Calculations on Si diffusing by the vacancy mechanism in RuAl in No. 221 (Si_Ru + V_Ru start, lowest-energy pair with Si on the Al site, rich limits from the elemental phases or spontaneous vacancy formation, competing phases ignored) with PBEsol on r²SCAN geometries (remark: the same calculation in r2SCAN missed its lab check; diffusion in real samples may be far faster) yield an activation energy of diffusion with equilibrium vacancies, Ru-rich of 2.71 eV and an activation energy of diffusion with equilibrium vacancies, Al-rich of 1.46 eV.
With RPBE//r²SCAN+rVV10, we obtain for the reaction O-H* + O-SnMe3* → (O)2SnMe2* + CH4 (later ligand exchange; following O-H* + SnMe4 → O-SnMe3* + CH4; the grafted Sn is bonded to one O of the surface) on a-SiO$_{2}$ surface with an areal OH density of 4.1 × 10¹⁴ cm⁻² (calculated in a cell of 1.45 square nanometers) (remark: not checked against measurements; one patch of a glass that a learned potential made) a reaction energy to the separated products, at the best site found of -0.52 eV.
Calculations on an N atom (in C9H24N3Zr; bonded to 2 C and Zr; one of 2 alike) of the adsorbed product of the step O-H* + Zr(NEtMe)4 → O-Zr(NEtMe)3* + HNEtMe on hydroxylated monoclinic ZrO$_{2}$(001) surface (7.5 bridging OH/nm²) (surface coverage 0.93 nm⁻²) with HSE06 ΔSCF on r²SCAN+rVV10 geometries (remark: its lab check passed, but had no case like this; the product may have lower forms) yield an E$_{B}$(N 1s) (adsorbate-free surface E$_{vac}$ = 0, calibrated to one experimental line) of 402.33 eV.
Calculations on rock salt ZnO with Se on 4.17% of the anion sites (Zn$_{48}$O$_{46}$Se$_{2}$ cell at its equilibrium lattice parameters) with r²SCAN+rVV10 (remark: not checked against measurements) yield a lattice constant a of 4.310 Å.
Calculations on N on O's site next to N on O's site in hexagonal La2O3 in P-3m1 (charge +1, spin 1/2, on the O site with 6 La at a mean 2.73 Å and the O site with 4 La at a mean 2.39 Å, about Cs symmetry, nucleus: N with 1 N at 1.36 Å and 6 La at 2.65 to 2.94 Å, part of the defect and with the most spin) with PBEsol on HSE06 geometries (remark: this charge is never the stable one) yield an isotropic hyperfine parameter A$_{iso}$ of ¹⁴N of 7.66 MHz, a ¹⁴N dipolar HFCC A$_{dip}$ (A∥ = A$_{iso}$ + 2A_dip) of 19.4 MHz, a C$_{Q}$(¹⁴N) of -2.96 MHz and a net spin within the atom's Voronoi cell of 0.427 electrons.
Calculations on gaseous SiH2MeCl (name: chloro(methyl)silane) with binary-encounter-Bethe (BEB) theory on G0W0 levels//ωB97X-D3(BJ) (remark: not checked against measurements) yield a Maxwell-averaged electron ionisation rate coefficient ⟨σv⟩ at T$_{e}$ = 2 eV of 1.6e-16 m³/s, a Maxwell-averaged electron ionisation rate coefficient ⟨σv⟩ at T$_{e}$ = 3 eV of 1.7e-15 m³/s, a Maxwell-averaged electron ionisation rate coefficient ⟨σv⟩ at T$_{e}$ = 5 eV of 1.3e-14 m³/s and a Maxwell-averaged electron ionisation rate coefficient ⟨σv⟩ at T$_{e}$ = 10 eV of 7.3e-14 m³/s.
With LC-ωPBE-D3(BJ)/SMD//B3LYP-D4 with no outer waters, we obtain for the aqueous equilibrium [Hf(OH)4(H2O)2] + C5H2F6O2 ⇌ [Hf(C5HF6O2)(OH)3(H2O)] + 2 H2O (ligand, in any protonation state: hexafluoroacetylacetonate) (remark: not checked against measurements, and ωB97M-V/SMD's mean absolute error on binding constants is 9.3 log units) a log K at 25 °C of 10.8.
With RPBE//r²SCAN+rVV10, we obtain for the half-OH, half-H terminated Ge(100)-(2×1) surface (one of each per dimer, every OH on the same side of the row) with F in place of 2.3 OH per nm² (simulation cell with a 1.28 nm² cross-section parallel to the surface) (remark: r2SCAN+rVV10 missed its lab check on level shifts) a modification-induced vacuum level shift, measured against the potential deep inside the slab of 0.74 eV.
Calculations on Mn substituting for Ti at the (113) twin boundary in C54 TiSi$_{2}$ (1.4 solute atoms per square nanometre, a-axis shortest, c-axis longest) with r2SCAN meta-GGA (remark: the functionals differ on the solute's moment) yield a manganese solute magnetic moment of 1.64 μB.
With DD-RSH-CAM, we obtain for Sb on Se's site in MgZn3Se4 in P-43m (an ordered alloy) a r$_{min}$(Sb–Zn), charge state q = 0 of 2.59 Å, an off-center displacement of Sb (charge state 0) of 0.14 Å, a r$_{min}$(Sb–Zn), charge state q = -1 of 2.53 Å and an off-center displacement of Sb (charge state -1) of 0.06 Å.
Calculations on Ir(CH$_{2}$CCH$_{2}$)(CO)$_{3}$ adsorbed on Ir(111) with a precoverage of 6.2 CH$_{3}$C nm⁻² (1.61 nm² of surface per periodic cell) with rev-vdW-DF2 (remark: an adsorbed state may be short-lived) yield a shortest Ir-Ir bond length at the adsorbate/surface interface of 2.60 Å, a d$_{min}$(C–Ir), adsorbate C to surface Ir of 1.91 Å, a r$_{max}$(Ir–C), adsorbate-internal bonds of 2.26 Å, a longest C-C bond length in the adsorbate of 1.50 Å and a r$_{max}$(C–O), adsorbate-internal bonds of 1.19 Å.
Calculations on the H_i–S_Mo defect pair in Mo in No. 229 (108-atom host supercell) with RPBE on rescaled r²SCAN geometries (remark: not checked against measurements) yield a binding energy (most stable structure identified, positive for attraction and negative for repulsion) of 0.458 eV.
With HSE06 ΔSCF on r²SCAN+rVV10 geometries, we obtain for a C atom (in a molecule with no bond to the surface; bonded to H, 2 C and Ru; C-C 1.42 to 1.43 Å, C-Ru 2.19 Å; one of 2 alike) of intact adsorbed tricarbonyl(1,3-cyclohexadiene)ruthenium on am-Al$_{2}$O$_{3}$ with a surface OH concentration of 7.2 per nm² (surface coverage 0.90 nm⁻²) (remark: not checked against measurements; one small patch, and a learned potential made the glass; the surface is metastable, as it has a lower form) a core-level C 1s binding-energy shift (relative to C bonded to H, 2 C and Ru in gaseous Ru(chd)(CO)3, C-C 1.41 to 1.43 Å, C-Ru 2.19 Å) of -0.21 eV.
Calculations on Zn on Hf's site near the interface of amorphous HfO2 on amorphous InGaZnO4 (0.5 Å into the amorphous HfO2 from interface 2, at a site bonded to 8 O, Fermi level at the VBM of amorphous InGaZnO4, against hcp Zn and hcp Hf) with r2SCAN meta-GGA (remark: one site in one model; not checked against measurements) yield a defect formation energy in charge state -1 of 10.41 eV and a defect formation energy in charge state -2 of 11.41 eV.
With HSE06 on r²SCAN geometries, we obtain for an O atom (bonded to 1 In and 3 Zn at 1.99 to 2.15 Å) in amorphous In-Zn-O with In:Zn = 2:1 (pristine structure from quench run 5) (remark: such values missed their lab check; a learned potential made the glass) a ¹⁷O quadrupolar coupling constant C_Q of -3.39 MHz.
With harmonic transition-state theory on r²SCAN+rVV10//rev-vdW-DF2, we obtain for the surface reaction HfNBr_ads → HfBr_ads + N_ads on HfN(100) terminated by both Hf and N atoms (remark: the same calculation in rev-vdW-DF2 missed its lab check on barriers) a log10(k$_{f}$/s⁻¹) at 200 °C of -23.1, a log10(k$_{f}$/s⁻¹) at 300 °C of -16.9, a log10(k$_{f}$/s⁻¹) at 400 °C of -12.5 and a common logarithm of the rate constant of the back reaction in s⁻¹ per site, at 300 °C and unit coverages of 7.6.
With r2SCAN meta-GGA, we obtain for the complex formed by a H interstitial and a C substitutional on O (H$_{\mathrm{i}}$–C$_{\mathrm{O}}$) in polar orthorhombic HfO$_{2}$ in No. 29 (charge +3, at a 3-fold site of O, C1 symmetry, local vibrational mode: the 2nd highest of 5, a bend or wag of H across its bond to C) a fraction of the mode's kinetic energy localized on the defect's H atom of 0.94, a fraction of the mode's kinetic energy localized on the defect's C atom of 0.02 and a fractional contribution to the kinetic energy of the mode from one oxygen atom located 1.44 Å from the defect carbon of 0.02.
With transition-state theory on r²SCAN+rVV10, we obtain for the reaction In (adatom) + As (top layer) → In (top layer) + As (adatom) (an adatom's exchange into the top layer) on clean Si(001)-(2×1) with its surface layer replaced by As (cell cross-section 2.36 nm² parallel to the surface) (remark: not checked against measurements; a higher saddle may lie on the way) a base-10 logarithm of the barrier-crossing rate constant in s⁻¹ at 400 °C of 1.2, a base-10 logarithm of the barrier-crossing rate constant in s⁻¹ at 600 °C of 3.8, a base-10 logarithm of the barrier-crossing rate constant in s⁻¹ at 800 °C of 5.4 and a base-10 logarithm of the barrier-crossing rate constant in s⁻¹ at 1000 °C of 6.4.
Calculations on a single Hf adatom at a square-microfacet (A-type) step on the Pd(111) surface with DFT (PBEsol) (remark: the same calculation in r2SCAN+rVV10 missed its lab check on metal adatoms; the adatom is metastable, as it's lower once it enters or rearranges the surface) yield an adatom binding energy at the foot of the step, relative to the free atom (negative if bound) of -9.574 eV.
Calculations on the gas-phase conversion of SiH(CH$_{3}$)$_{3}$ to SiBr(CH$_{3}$)$_{3}$ via protonolysis by HBr with release of H$_{2}$ with ωB97X-D3(BJ) yield a Si-Br distance (new bond, first product) of 2.24 Å, a Mayer bond order of the first product's new silicon–bromine bond of 1.06, a Hirshfeld stockholder charge on the first product's silicon atom of 0.37 e, a distance between the two newly bonded H atoms in the second product of 0.76 Å and a Mayer bond order (MBO) of the H–H bond formed in the second product of 1.00.
With ωB97M-V//ωB97X-D3(BJ), we obtain for the gas-phase conversion of GeCl$_{4}$ to GeCl$_{3}$OCH$_{2}$CH$_{3}$ via protonolysis by CH$_{3}$CH$_{2}$OH with release of HCl (remark: this method missed its lab check on activation energies) an enthalpy of the singlet transition state relative to the separated reactants at 298 K of 60.1 kJ/mol.
With harmonic transition-state theory on r²SCAN+rVV10//rev-vdW-DF2, we obtain for Si$_{3}$H$_{8}$* → SiH$_{3}$SiHSiH$_{3}$* + H* on Si-terminated NbSi$_{2}$(10$\bar{1}$2) with 13.7 Si/nm² preadsorbed (1.53 nm² of surface per periodic cell) (remark: the same calculation in rev-vdW-DF2 missed its lab check on clean surfaces' barriers; the layer has a lower arrangement that the search missed) a log10(k$_{f}$/s⁻¹) at 200 °C of 6.7, a log10(k$_{f}$/s⁻¹) at 300 °C of 7.6, a log10(k$_{f}$/s⁻¹) at 400 °C of 8.2, a common logarithm of the rate constant of the back reaction in s⁻¹ per site, at 300 °C and unit coverages of -1.9 and a base-10 logarithm of the reactive sticking coefficient at 300 °C of -4.2.
Calculations on a C atom (bonded to N and 2 C; C-N 1.35 Å, C-C 1.40 to 1.41 Å) of intact adsorbed benzotriazole on TiO$_{2}$(101) (anatase, clean surface) (surface coverage 0.86 nm⁻²) with r²SCAN+rVV10 yield a vertical position with respect to the top non-H surface atom prior to adsorption of 2.9 Å.
With RPBE on r²SCAN geometries, we obtain for one impact of a neutral 5 eV F atom on freestanding 1LG (incident along the normal, aimed at a point 0.1 Å from the highest C atom, on a line that passes 0.10 Å from C at the top and 1.36 Å from C at the top, slab at 0 K, at the moment of the greatest force on the projectile) (remark: not checked against measurements; one trajectory, not a mean) a potential energy relative to the slab at rest and the projectile at infinity of 3.59 eV.
Calculations on P63mc AlN containing 1.3×10²¹ cm⁻³ of Te_N substitutional defects (2.78% of N sites) (periodic charge-neutral dopants, lattice of the undoped crystal from r2SCAN, site point group m, no spin-orbit coupling) with LAK on r²SCAN geometries (remark: not checked against measurements; the valence band edge is ill-defined) yield a theoretical mean energy of the minority-spin Te p level in the gap above the valence band edge of 0.61 eV, a theoretical lower edge of the minority-spin Te p in-gap level relative to the valence band maximum of 0.36 eV, a theoretical upper edge of the minority-spin Te p in-gap level relative to the VBM of 1.08 eV, an occupancy of the minority-spin in-gap Te p level of 100 % and a fraction of the minority-spin Te p in-gap state localized on Te of 40 %.
Calculations on the reaction Ru(EtCp)2* → Ru(cyclo[C(CHCH3)CHCHCHCH])(EtCp)* + H* on Ru(0001) with harmonic transition-state theory on optB88-vdW//rev-vdW-DF2 (remark: the same calculation in rev-vdW-DF2 missed its lab check on barriers; an adsorbate's ring lies on the surface, and has nearly left its metal) yield a common logarithm of the rate constant of the back reaction in s⁻¹ per site, at 300 °C and unit coverages of -7.4.
With r²SCAN+rVV10 with HSE06 band edges, we obtain for a Pt interstitial (Pt$_{\mathrm{i}}$) in cubic ZnTe (under the most favourable growth conditions for the dopant, Δμ_Pt = -0.55 eV relative to the elemental phase) (remark: a lower state may be missing; not checked against measurements) a defect formation energy ΔH$_{D}$,q (q = +1, E$_{F}$ = E$_{V}$) of 1.72 eV, a defect formation energy ΔH$_{D}$,q (q = 0, E$_{F}$ = E$_{V}$) of 2.04 eV, a defect formation energy ΔH$_{D}$,q (q = -1, E$_{F}$ = E$_{V}$) of 4.27 eV, a defect formation energy ΔH$_{D}$,q (q = -2, E$_{F}$ = E$_{V}$) of 6.57 eV and a defect formation energy E^f for a mid-gap Fermi level of 2.04 eV.
Calculations on the band of the symmetric N-H stretch of weakly hydrogen-bonded NH2 bonded to Si (3 modes per cell) at the reacting site before the step N-H* + Ru(EtCp)(dmpd) → N-Ru(EtCp)* + Hdmpd (dmpd = 2,4-dimethylpentadienyl) on β-Si$_{3}$N$_{4}$(0001) with NH$_{2}$ and NH coverages of 6.0 and 6.0 nm⁻² (cell covering 1.5 square nanometres) with r²SCAN+rVV10 (remark: not checked against measurements) yield a surface-normal component of the infrared intensity per cell of 0.0 km/mol.
Calculations on P6_3mc AlN with a substitutional Si_Al concentration of 6.7×10²⁰ cm⁻³ (1.39% of Al sites) (periodic charge-neutral dopants, lattice of the undoped crystal from r2SCAN, site point group m, no spin-orbit coupling) with TASK on r²SCAN geometries (remark: not checked against measurements; another form is close in energy, and other methods may prefer it) yield a CBM weight on Si of 1.6 % and a minority-minus-majority spin splitting of the conduction band minimum (CBM) of -0.065 eV.
With HSE06 on r²SCAN geometries, we obtain for an O atom (bonded to 3 In at 2.06 to 2.12 Å) in amorphous In-Zn oxide (In:Zn = 1:3) (defect-free, quenched sample 7) (remark: such values missed their lab check; a learned potential made the glass) a ¹⁷O quadrupolar coupling constant C_Q of 4.90 MHz.
Calculations on the elementary step SiH$_{3}$CH$_{3}$* → SiH$_{2}$CH$_{3}$* + H* on Mo$_{3}$Si(110) (Si termination) with CH$_{3}$ pre-adsorbed at 7.4 per nm² (1.35 nm² of surface per periodic cell) with rev-vdW-DF2 (remark: this method missed its lab check on clean surfaces' barriers; the layer rearranges into a higher form than its reference, and a lower one may exist; the layer has a lower arrangement that the search missed) yield an activation energy from the adsorbed reactant of 0.25 eV.
With one-shot HSE06 on r²SCAN+rVV10 orbitals and geometries, we obtain for a freestanding HfO$_{2}$ membrane with (111) faces and 6 cation layers, derived from the polar oIII polymorph (Pca2_1) (polar axis c, with 1 × (OH⁻ added on the positive face and H⁺ added on the negative face), doped with 1 Al for Hf and 1 interstitial H per 45 Å² cell, dopants in the outermost cation layer at the polarization's negative face) (remark: the same calculation in r2SCAN+rVV10 missed its lab check; includes a lasting rearrangement of the host) an E(Al in the given layer) − E(Al at the film center) of -1.290 eV per Al.